Calculated properties

## V-Pd-Ag compound V2Pd8Ag (C2/m)
r2SCAN results
net magnetic moment μ: 0.3 μ_B/atom

## Ba2PuAmO6 (Immm)
r²SCAN+U results
net magnetic moment μ: 0.9 μ_B/atom

## Cu2OF2 (Ibam)
r²SCAN+U results
net magnetic moment μ: 0.0 μ_B/atom

## Ni5P6TeO24 (R3)
r²SCAN+U results
net magnetic moment μ: 0.0 μ_B/atom